Relaxed structures from a DFT study of Hf on Si's site near the interface of monoclinic HfO2(001) on amorphous SiO2

They can include metastable forms and reference structures, such as a clean host or a free molecule. Learned potentials proposed many of the starting structures, and made any amorphous part.

A periodic cell (Hf51O178Si38), relaxed in HSE06:
267
Lattice="11.4649 0 0 0.1224 11.5557 0 0 0 26.6217" pbc="T T T"
O 10.482 1.892 0.104
O 0.57 4.117 0.071
O 2.872 8.693 0.072
O 7.9 9.002 0.122
O 3.426 11.356 0.14
O 1.211 6.764 0.237
O 6.054 4.212 0.293
O 2.758 2.325 0.541
O 0.575 9.336 0.525
O 7.426 0.325 0.689
O 9.749 5.243 0.726
O 5.497 7.078 0.7
Hf 5.635 11.514 0.796
Hf 3.59 6.836 0.866
Hf 9.983 9.081 0.999
Hf 0.765 2.278 1.237
Hf 7.691 4.573 1.192
Hf 9.1 0.87 1.426
Hf 4.673 3.264 1.396
Hf 0.181 5.629 1.649
Hf 2.397 10.14 1.565
O 3.578 4.987 1.745
Hf 6.838 8.056 1.67
O 1.176 0.355 1.797
O 8.271 2.771 1.794
O 5.849 9.771 1.902
O 10.655 7.417 2.028
O 5.461 1.536 2.388
O 7.759 6.222 2.449
O 10.115 10.754 2.415
O 0.923 3.811 2.57
O 3.287 8.407 2.551
O 8.62 8.723 2.717
O 10.808 1.805 2.751
O 6.287 4.104 2.809
O 3.881 11.03 2.767
O 1.677 6.324 2.891
O 8.149 0.638 3.315
O 3.542 2.92 3.251
O 10.406 5.203 3.332
O 1.259 9.794 3.293
O 5.886 7.625 3.473
Hf 0.211 0.054 3.665
Hf 7.142 2.378 3.684
Hf 2.623 4.678 3.731
Hf 9.514 7.023 3.721
Hf 4.837 9.392 3.742
Hf 3.971 1.112 4.047
Hf 1.777 7.987 4.147
Hf 8.667 10.361 4.104
Hf 10.869 3.404 4.182
Hf 6.327 5.746 4.173
O 1.94 0.84 4.417
O 8.861 3.111 4.501
O 4.333 5.441 4.487
O 6.657 10.076 4.455
O 11.237 7.629 4.582
O 5.868 1.37 5.039
O 1.319 3.686 5.128
O 8.226 5.978 5.122
O 10.547 10.601 5.057
O 3.652 8.296 5.161
O 11.161 1.508 5.347
O 4.38 10.768 5.344
O 6.608 3.825 5.378
O 2.081 6.119 5.443
O 8.958 8.432 5.373
O 3.601 2.085 5.916
O 1.373 9.013 5.941
O 8.284 11.33 5.935
O 10.508 4.394 6.003
O 5.967 6.641 6.048
Hf 1.6 1.775 6.296
Hf 6.286 10.998 6.293
Hf 8.489 4.095 6.351
Hf 3.944 6.394 6.384
Hf 10.859 8.66 6.351
Hf 9.91 0.454 6.719
Hf 5.332 2.787 6.72
Hf 3.118 9.695 6.749
Hf 0.786 5.1 6.807
Hf 7.713 7.386 6.791
O 2.146 11.482 7.047
O 8.963 2.263 7.125
O 4.378 4.567 7.145
O 6.719 9.157 7.099
O 11.32 6.888 7.24
O 6.216 1.08 7.659
O 1.662 3.382 7.728
O 10.888 10.314 7.655
O 8.582 5.687 7.777
O 4.009 7.992 7.769
O 4.795 10.551 7.928
O 0.11 1.319 7.955
O 7.027 3.655 7.992
O 2.463 5.943 8.05
O 9.363 8.225 8.028
O 8.836 0.111 8.523
O 4.294 2.458 8.541
O 2.026 9.335 8.517
O 11.176 4.74 8.64
O 6.673 7.06 8.678
Hf 7.915 1.895 8.899
Hf 5.677 8.832 8.934
Hf 1.098 11.141 8.88
Hf 3.334 4.229 8.974
Hf 10.24 6.54 9.068
Hf 4.713 0.621 9.285
Hf 0.171 2.918 9.38
Hf 7.108 5.232 9.439
Hf 9.393 9.857 9.358
Hf 2.501 7.581 9.453
O 2.717 0.284 9.667
O 7.404 9.56 9.719
O 9.646 2.461 9.86
O 5.105 4.905 9.862
O 0.541 7.128 9.919
O 11.273 10.154 10.207
O 6.597 0.86 10.252
O 2.038 3.195 10.314
O 8.969 5.404 10.409
O 4.437 7.754 10.39
O 7.346 3.307 10.534
O 5.147 10.243 10.505
O 0.477 1.012 10.56
O 2.846 5.617 10.635
O 9.708 7.939 10.711
O 4.33 1.632 11.074
O 2.123 8.845 11.112
O 8.982 10.967 11.137
O 11.264 3.872 11.256
Hf 2.337 1.215 11.532
O 6.719 6.125 11.497
Hf 9.227 3.625 11.584
Hf 4.717 5.931 11.624
Hf 7.077 10.463 11.594
Hf 0.13 8.264 11.706
Hf 6.142 2.208 11.798
Hf 10.768 11.542 11.838
Hf 3.87 9.467 11.895
Hf 1.577 4.589 12.02
O 3.03 11.14 12.341
Hf 8.419 7.024 12.351
O 7.54 8.757 12.355
O 5.022 3.856 12.503
O 1.473 6.88 12.57
O 11.012 9.84 12.713
O 9.642 1.651 12.804
O 7.21 0.674 12.878
O 2.554 2.888 12.857
O 4.018 7.701 12.99
O 7.624 3.071 13.05
O 9.371 4.935 13.073
O 10.487 7.071 13.146
O 5.473 10.502 13.067
O 0.687 0.629 13.179
O 3.298 5.381 13.262
O 4.783 1.59 13.608
Si 4.009 3.103 13.554
O 0.495 4.778 13.635
Si 2.729 6.872 13.579
Si 8.252 1.701 13.651
Si 10.611 5.585 13.9
Si 5.037 0.035 14.221
O 8.025 6.859 14.314
O 1.602 9.776 14.262
Si 0.82 11.233 14.475
O 3.926 10.994 15.034
O 3.913 3.506 15.072
O 2.331 7.366 15.066
O 10.791 10.95 15.094
O 8.194 1.652 15.274
O 6.13 0.219 15.382
O 10.447 5.402 15.494
Si 1.623 8.749 15.528
O 8.97 8.991 15.491
O 1.526 0.35 15.72
Si 8.186 7.573 15.728
O 11.545 8.563 15.935
Si 10.341 9.663 15.981
Si 6.891 1.339 16.241
Si 2.921 11.066 16.277
O 6.732 7.797 16.375
O 6.004 2.692 16.462
Si 4.611 3.533 16.515
O 2.462 9.548 16.671
O 4.777 5.1 16.846
O 8.948 6.774 16.945
Si 10.216 5.784 17.034
O 3.49 0.25 17.521
O 3.538 2.895 17.53
O 10.151 10.14 17.492
O 11.507 6.55 17.638
O 4.547 7.658 17.644
O 7.201 0.701 17.695
Si 6.068 8.233 17.762
Si 4.136 6.115 17.938
O 6.325 9.812 17.861
O 2.548 5.975 18.049
O 10.014 4.518 18.063
Si 3.104 1.588 18.354
O 1.525 1.528 18.628
Si 7.021 10.999 18.704
Si 1.139 6.254 18.773
Si 10.026 10.415 19.056
O 6.636 7.577 19.153
O 4.826 5.667 19.328
O 10.777 0.161 19.393
O 8.444 10.601 19.382
Si 10.698 4.17 19.518
O 0.643 4.962 19.605
O 3.961 1.617 19.705
Si 0.392 1.287 19.758
O 10.991 2.627 19.809
O 1.265 7.512 19.759
O 10.672 9.195 19.908
O 5.929 11.287 19.853
Si 6.122 6.319 20.025
O 7.318 5.262 20.173
Si 0.636 8.758 20.54
O 1.731 9.959 20.465
Si 4.768 0.631 20.688
O 9.74 4.593 20.735
O 1.169 0.877 21.138
Si 8.294 4.781 21.377
O 5.576 6.676 21.53
O 3.742 11.356 21.503
O 5.736 1.507 21.614
Si 2.134 11.097 21.556
O 5.123 4.032 21.844
O 7.659 3.398 22.002
O 0.417 8.398 22.106
Si 6.157 2.871 22.329
Si 4.936 5.51 22.475
O 8.383 5.925 22.511
O 3.44 5.739 22.969
O 1.631 10.535 23.008
Si 0.644 9.291 23.431
O 5.796 5.535 23.842
O 5.978 2.525 23.908
Hf 7.348 6.585 24.024
O 10.681 9.796 23.977
O 10.176 0.728 24.323
O 6.901 8.426 24.333
O 11.3 3.006 24.426
O 1.586 4.904 24.361
Si 3.148 5.223 24.498
O 8.232 10.587 24.534
O 3.497 1.404 24.606
O 1.252 8.392 24.623
Si 9.782 10.828 24.82
Si 4.727 2.458 24.907
O 3.946 3.865 24.907
O 10.553 5.447 24.863
Si 0.292 4.402 25.103
Si 11.109 1.643 25.223
Si 7.188 9.642 25.352
O 3.492 6.289 25.611
O 1.118 1.082 25.716
O 8.063 5.895 25.741
O 5.872 10.433 25.768
Si 2.748 1.113 26.014
Si 9.659 6.151 25.999
O 10.036 7.688 26.091
Si 1.371 8.245 26.216
O 5.146 1.894 26.389
O 9.973 10.816 26.432

A periodic cell (Hf51O178Si38, charge +1, net moment 1 μB), relaxed in HSE06:
267
Lattice="11.4649 0 0 0.1224 11.5557 0 0 0 26.6217" pbc="T T T"
O 10.501 1.873 0.095
O 0.543 4.131 0.081
O 2.901 8.71 0.065
O 6.006 4.504 0.24
O 1.347 6.771 0.225
O 3.446 11.374 0.152
O 7.923 8.987 0.259
O 2.729 2.321 0.502
O 0.581 9.326 0.497
O 7.43 0.363 0.686
O 9.756 5.253 0.723
O 5.401 7.15 0.773
Hf 5.655 11.527 0.796
Hf 9.983 9.058 1.003
Hf 3.387 6.88 1.08
Hf 0.761 2.292 1.233
Hf 7.758 4.604 1.203
Hf 9.117 0.855 1.414
Hf 4.687 3.286 1.414
Hf 0.149 5.628 1.634
Hf 2.397 10.173 1.561
O 3.572 4.97 1.719
O 1.17 0.358 1.783
O 8.267 2.77 1.759
Hf 6.848 8.086 1.794
O 5.864 9.8 1.945
O 10.686 7.418 2.051
O 5.45 1.536 2.393
O 10.116 10.739 2.418
O 7.75 6.202 2.488
O 0.919 3.833 2.563
O 3.301 8.413 2.554
O 10.812 1.806 2.747
O 6.263 4.081 2.757
O 1.77 6.359 2.802
O 8.628 8.696 2.772
O 3.863 11.023 2.79
O 3.533 2.923 3.212
O 8.156 0.637 3.31
O 10.425 5.205 3.324
O 1.266 9.794 3.287
O 5.866 7.623 3.52
Hf 0.21 0.056 3.671
Hf 7.142 2.365 3.674
Hf 2.608 4.668 3.74
Hf 9.531 7.018 3.763
Hf 4.838 9.422 3.786
Hf 3.969 1.12 4.055
Hf 8.677 10.369 4.127
Hf 10.866 3.394 4.191
Hf 6.324 5.716 4.2
Hf 1.768 8 4.176
O 1.937 0.845 4.411
O 8.855 3.123 4.484
O 4.325 5.43 4.472
O 6.663 10.07 4.472
O 11.254 7.608 4.604
O 5.872 1.377 5.035
O 1.319 3.686 5.12
O 8.231 5.979 5.131
O 10.555 10.606 5.061
O 3.645 8.308 5.165
O 11.161 1.514 5.346
O 6.605 3.833 5.357
O 2.073 6.12 5.416
O 8.977 8.427 5.395
O 4.386 10.785 5.36
O 3.598 2.102 5.897
O 1.37 9.021 5.945
O 8.288 11.333 5.939
O 10.505 4.394 5.997
O 5.963 6.622 6.054
Hf 1.599 1.772 6.307
Hf 6.293 10.995 6.319
Hf 8.488 4.093 6.36
Hf 3.937 6.39 6.393
Hf 10.858 8.657 6.385
Hf 9.914 0.457 6.736
Hf 5.332 2.788 6.727
Hf 0.781 5.099 6.82
Hf 7.71 7.381 6.813
Hf 3.118 9.697 6.776
O 2.15 11.485 7.05
O 8.961 2.262 7.12
O 4.375 4.566 7.139
O 6.719 9.152 7.104
O 11.327 6.888 7.252
O 6.213 1.078 7.66
O 1.657 3.378 7.72
O 10.887 10.309 7.662
O 8.581 5.678 7.779
O 4.009 7.984 7.77
O 4.796 10.543 7.936
O 0.109 1.313 7.954
O 7.02 3.65 7.982
O 2.46 5.937 8.042
O 9.363 8.217 8.04
O 8.835 0.108 8.525
O 4.285 2.452 8.527
O 2.023 9.33 8.521
O 11.174 4.736 8.634
O 6.675 7.056 8.682
Hf 7.912 1.893 8.908
Hf 1.094 11.139 8.894
Hf 3.333 4.226 8.984
Hf 5.674 8.826 8.954
Hf 10.237 6.535 9.09
Hf 4.707 0.621 9.297
Hf 0.168 2.916 9.389
Hf 9.39 9.853 9.378
Hf 7.103 5.227 9.454
Hf 2.499 7.574 9.474
O 2.713 0.281 9.665
O 7.402 9.557 9.722
O 9.643 2.46 9.854
O 5.101 4.896 9.866
O 0.542 7.113 9.933
O 11.274 10.153 10.213
O 6.595 0.859 10.252
O 2.035 3.197 10.306
O 8.97 5.397 10.407
O 4.44 7.751 10.394
O 7.344 3.303 10.532
O 5.145 10.242 10.513
O 0.472 1.009 10.559
O 2.848 5.618 10.64
O 9.711 7.935 10.719
O 4.324 1.64 11.064
O 2.125 8.833 11.12
O 8.982 10.96 11.143
O 11.261 3.868 11.255
Hf 2.33 1.211 11.538
O 6.718 6.114 11.499
Hf 9.225 3.616 11.591
Hf 4.715 5.918 11.645
Hf 7.075 10.458 11.607
Hf 0.13 8.25 11.727
Hf 6.138 2.202 11.806
Hf 3.876 9.459 11.909
Hf 10.769 11.535 11.851
Hf 1.57 4.591 12.034
O 3.034 11.134 12.331
Hf 8.417 7.017 12.37
O 7.53 8.748 12.354
O 5.017 3.852 12.512
O 1.476 6.869 12.585
O 11.009 9.831 12.716
O 9.643 1.651 12.799
O 2.547 2.884 12.843
O 7.214 0.67 12.877
O 7.623 3.066 13.046
O 4.022 7.681 12.992
O 9.361 4.934 13.069
O 5.474 10.495 13.074
O 0.7 0.629 13.17
O 10.488 7.06 13.157
O 3.292 5.37 13.28
O 4.785 1.58 13.586
Si 3.998 3.087 13.553
O 0.482 4.766 13.64
Si 2.731 6.865 13.599
Si 8.255 1.699 13.654
Si 10.598 5.571 13.914
Si 5.041 0.034 14.227
O 8.046 6.864 14.325
O 1.608 9.788 14.267
Si 0.835 11.249 14.482
O 3.929 11.002 15.037
O 3.861 3.437 15.076
O 2.334 7.381 15.076
O 10.8 10.974 15.083
O 8.2 1.658 15.273
O 6.137 0.231 15.378
O 10.418 5.365 15.502
Si 1.629 8.768 15.541
O 8.982 9.019 15.468
O 1.537 0.373 15.72
Si 8.214 7.598 15.733
O 11.55 8.59 15.948
Si 10.346 9.691 15.978
Si 6.891 1.357 16.239
Si 2.93 11.089 16.287
O 6.005 2.713 16.435
O 6.759 7.809 16.374
Si 4.604 3.544 16.495
O 4.748 5.13 16.726
O 2.469 9.571 16.68
O 9.005 6.825 16.948
Si 10.239 5.793 17.04
O 3.499 0.289 17.519
O 10.14 10.177 17.482
O 3.566 2.937 17.563
O 0.115 6.511 17.585
O 4.577 7.663 17.647
O 7.197 0.726 17.693
Si 6.096 8.243 17.764
Si 4.187 6.106 17.896
O 6.343 9.825 17.859
O 10.006 4.566 18.111
O 2.607 5.967 18.094
Si 3.113 1.622 18.362
O 1.531 1.563 18.628
Si 7.027 11.02 18.701
Si 1.179 6.255 18.763
O 6.684 7.581 19.14
Si 10.026 10.445 19.05
O 4.973 5.578 19.201
O 10.784 0.187 19.386
O 8.449 10.637 19.385
Si 10.714 4.202 19.548
O 0.659 4.99 19.626
O 3.954 1.631 19.723
O 1.262 7.536 19.723
Si 0.398 1.312 19.756
O 10.997 2.653 19.823
O 5.931 11.308 19.844
O 10.668 9.217 19.893
Si 6.154 6.323 20.003
O 7.364 5.306 20.272
O 1.722 9.977 20.44
Si 0.633 8.773 20.511
Si 4.761 0.628 20.686
O 9.778 4.611 20.8
O 1.175 0.891 21.136
Si 8.316 4.71 21.427
O 5.465 6.696 21.427
Si 2.137 11.103 21.534
O 3.743 11.34 21.492
O 5.701 1.486 21.657
O 5.131 4.037 21.844
O 7.657 3.322 21.974
O 0.429 8.403 22.082
Si 6.141 2.861 22.326
Si 5.021 5.54 22.458
O 8.501 5.743 22.707
O 3.523 5.754 23.028
O 1.655 10.534 22.993
Si 0.673 9.289 23.403
O 5.999 5.534 23.731
O 5.986 2.537 23.921
O 10.744 9.807 24.001
O 10.055 0.699 24.364
O 11.359 2.972 24.431
O 1.581 5.022 24.48
Si 3.164 5.222 24.511
O 8.235 10.226 24.515
O 3.536 1.377 24.633
O 1.299 8.372 24.591
Si 9.73 10.74 24.816
Si 4.742 2.449 24.913
O 3.938 3.852 24.91
O 10.463 5.381 24.869
O 6.554 8.074 24.894
Si 0.255 4.4 25.109
Si 11.085 1.591 25.197
Hf 5.978 6.299 25.51
Si 7.138 9.459 25.453
O 3.789 6.243 25.628
O 1.102 0.999 25.658
O 5.927 10.446 25.801
Si 2.714 1.092 25.996
O 7.939 5.877 25.985
Si 9.549 6.149 25.955
O 10.033 7.653 26.108
Si 1.404 8.274 26.181
O 5.211 1.993 26.42
O 9.925 10.785 26.433

A periodic cell (Hf51O178Si38, charge -1, net moment 1 μB), relaxed in HSE06:
267
Lattice="11.4649 0 0 0.1224 11.5557 0 0 0 26.6217" pbc="T T T"
O 7.846 9.111 0.029
O 10.479 1.891 0.103
O 0.562 4.107 0.075
O 2.855 8.671 0.067
O 3.411 11.346 0.138
O 1.195 6.739 0.229
O 6.073 4.207 0.301
O 2.751 2.323 0.547
O 0.556 9.317 0.543
O 7.408 0.358 0.688
O 9.736 5.254 0.717
O 5.539 7.032 0.694
Hf 5.628 11.49 0.81
Hf 3.636 6.843 0.859
Hf 9.858 9.004 0.975
Hf 0.762 2.276 1.24
Hf 7.706 4.58 1.212
Hf 9.101 0.847 1.414
Hf 4.688 3.267 1.403
Hf 2.371 10.12 1.546
Hf 6.953 8.007 1.609
O 3.583 4.989 1.748
Hf 0.171 5.634 1.652
O 1.17 0.348 1.796
O 8.282 2.776 1.809
O 5.908 9.759 1.877
O 10.657 7.398 2.049
O 5.458 1.529 2.393
O 10.102 10.754 2.427
O 7.772 6.156 2.55
O 3.293 8.392 2.535
O 0.923 3.804 2.575
O 3.903 11.014 2.736
O 10.807 1.8 2.755
O 6.267 4.087 2.817
O 8.606 8.737 2.805
O 1.671 6.312 2.905
O 8.137 0.635 3.312
O 3.538 2.908 3.254
O 10.406 5.188 3.348
O 1.273 9.788 3.303
O 5.912 7.603 3.455
Hf 0.2 0.037 3.65
Hf 7.144 2.371 3.678
Hf 2.627 4.67 3.723
Hf 9.512 7.016 3.727
Hf 4.88 9.36 3.688
Hf 3.973 1.089 4.03
Hf 1.784 7.979 4.138
Hf 8.676 10.369 4.105
Hf 10.87 3.395 4.178
Hf 6.335 5.747 4.173
O 1.94 0.829 4.412
O 8.862 3.101 4.516
O 4.333 5.434 4.492
O 6.665 10.073 4.465
O 11.245 7.618 4.597
O 5.865 1.358 5.041
O 1.32 3.674 5.132
O 3.662 8.279 5.148
O 10.555 10.589 5.072
O 8.235 5.967 5.166
O 4.382 10.749 5.326
O 11.161 1.496 5.35
O 6.612 3.81 5.389
O 8.97 8.418 5.41
O 2.08 6.107 5.452
O 3.604 2.07 5.915
O 1.383 9.002 5.945
O 10.513 4.381 6.015
O 8.286 11.335 5.951
O 5.971 6.641 6.058
Hf 1.605 1.764 6.281
Hf 6.285 10.992 6.279
Hf 8.492 4.091 6.351
Hf 3.949 6.389 6.373
Hf 10.868 8.649 6.352
Hf 9.915 0.446 6.718
Hf 5.332 2.776 6.71
Hf 3.13 9.685 6.725
Hf 0.79 5.09 6.802
Hf 7.722 7.377 6.796
O 2.149 11.471 7.046
O 8.973 2.258 7.14
O 4.378 4.558 7.147
O 6.725 9.152 7.108
O 11.325 6.877 7.254
O 6.221 1.077 7.665
O 1.666 3.376 7.731
O 10.891 10.307 7.665
O 8.588 5.678 7.803
O 4.015 7.99 7.767
O 4.797 10.55 7.924
O 0.118 1.312 7.96
O 7.03 3.651 7.999
O 9.37 8.216 8.05
O 2.468 5.94 8.057
O 8.844 0.106 8.535
O 4.295 2.45 8.544
O 2.032 9.327 8.515
O 11.181 4.731 8.652
O 6.673 7.053 8.693
Hf 7.92 1.89 8.895
Hf 5.682 8.827 8.925
Hf 1.105 11.129 8.871
Hf 3.336 4.222 8.967
Hf 10.246 6.531 9.071
Hf 4.721 0.616 9.277
Hf 0.176 2.908 9.376
Hf 7.113 5.225 9.438
Hf 2.505 7.577 9.442
Hf 9.398 9.853 9.357
O 2.724 0.274 9.668
O 7.41 9.553 9.726
O 9.651 2.454 9.872
O 5.108 4.899 9.866
O 0.547 7.126 9.926
O 11.277 10.144 10.214
O 6.602 0.851 10.257
O 2.039 3.185 10.316
O 8.97 5.402 10.432
O 4.435 7.746 10.392
O 7.35 3.3 10.539
O 5.151 10.236 10.504
O 0.483 1.002 10.561
O 2.846 5.605 10.639
O 9.713 7.928 10.728
O 4.335 1.627 11.074
O 2.124 8.845 11.113
O 8.986 10.958 11.147
O 11.268 3.865 11.264
Hf 2.343 1.208 11.523
O 6.719 6.122 11.509
Hf 9.232 3.622 11.587
Hf 4.718 5.928 11.618
Hf 7.081 10.452 11.593
Hf 0.135 8.262 11.705
Hf 6.147 2.201 11.795
Hf 10.772 11.536 11.836
Hf 3.87 9.462 11.889
Hf 1.58 4.582 12.016
Hf 8.427 7.015 12.346
O 3.037 11.138 12.349
O 7.547 8.749 12.362
O 5.025 3.847 12.508
O 1.476 6.88 12.574
O 11.024 9.841 12.722
O 9.645 1.639 12.816
O 7.209 0.667 12.884
O 2.554 2.88 12.853
O 4.019 7.705 12.997
O 7.627 3.065 13.054
O 9.38 4.924 13.088
O 5.477 10.49 13.071
O 0.688 0.627 13.181
O 10.493 7.066 13.157
O 3.303 5.381 13.265
Si 4.008 3.091 13.549
O 4.783 1.58 13.61
O 0.508 4.778 13.643
Si 2.733 6.87 13.579
Si 8.252 1.694 13.653
Si 10.621 5.58 13.906
Si 5.036 0.026 14.219
O 8.031 6.855 14.318
O 1.605 9.772 14.267
Si 0.819 11.227 14.472
O 3.928 10.989 15.04
O 3.896 3.486 15.07
O 2.332 7.361 15.07
O 10.792 10.947 15.099
O 8.188 1.65 15.28
O 6.126 0.213 15.385
O 10.459 5.402 15.504
Si 1.626 8.744 15.531
O 8.973 8.989 15.506
O 1.523 0.346 15.719
Si 8.187 7.57 15.728
O 11.547 8.561 15.941
Si 10.346 9.662 15.989
Si 6.882 1.339 16.242
Si 2.918 11.063 16.278
O 6.733 7.805 16.374
O 5.993 2.692 16.462
Si 4.596 3.529 16.509
O 2.462 9.545 16.675
O 4.753 5.101 16.822
O 8.941 6.766 16.949
Si 10.216 5.785 17.041
O 3.48 0.251 17.524
O 3.528 2.896 17.533
O 10.162 10.146 17.499
O 4.542 7.657 17.633
O 7.188 0.704 17.699
O 11.497 6.56 17.652
Si 6.061 8.235 17.759
Si 4.127 6.114 17.925
O 6.31 9.816 17.867
O 10.017 4.52 18.073
O 2.539 5.984 18.054
Si 3.095 1.588 18.357
O 1.516 1.53 18.634
Si 7.011 11.003 18.709
Si 1.134 6.269 18.785
O 6.626 7.577 19.147
Si 10.024 10.425 19.063
O 4.83 5.652 19.301
O 10.762 0.18 19.402
O 8.438 10.601 19.377
Si 10.693 4.184 19.536
O 0.638 4.98 19.621
O 3.954 1.618 19.706
Si 0.387 1.296 19.772
O 10.995 2.643 19.828
O 1.265 7.531 19.763
O 10.673 9.21 19.916
O 5.923 11.292 19.863
Si 6.11 6.317 20.019
O 7.309 5.266 20.172
O 1.732 9.973 20.473
Si 0.637 8.773 20.554
Si 4.767 0.645 20.698
O 9.73 4.61 20.745
O 1.166 0.886 21.146
Si 8.284 4.811 21.39
O 5.54 6.689 21.505
O 3.741 11.374 21.517
O 5.744 1.536 21.6
Si 2.132 11.107 21.575
O 5.122 4.051 21.853
O 7.656 3.428 22.023
O 0.414 8.41 22.114
Si 6.155 2.892 22.343
Si 4.928 5.532 22.482
O 8.364 5.98 22.494
O 3.429 5.749 22.969
O 1.623 10.541 23.018
Si 0.63 9.298 23.452
O 5.806 5.583 23.831
O 5.969 2.525 23.911
Hf 7.343 6.662 24.018
O 10.663 9.809 23.974
O 10.187 0.733 24.318
O 6.852 8.506 24.265
O 11.315 3.002 24.424
O 1.574 4.915 24.367
Si 3.136 5.23 24.5
O 8.216 10.654 24.467
O 3.487 1.409 24.608
O 1.246 8.396 24.629
Si 9.762 10.844 24.823
Si 4.718 2.462 24.915
O 3.945 3.873 24.885
O 10.528 5.423 24.868
Si 0.281 4.402 25.112
Si 11.113 1.642 25.226
Si 7.141 9.735 25.284
O 3.498 6.293 25.605
O 1.117 1.077 25.719
O 8.059 5.934 25.701
O 5.829 10.538 25.695
Si 2.747 1.111 26.022
Si 9.648 6.178 25.995
O 10.095 7.7 26.002
Si 1.337 8.23 26.231
O 5.128 1.908 26.397
O 9.937 10.823 26.432
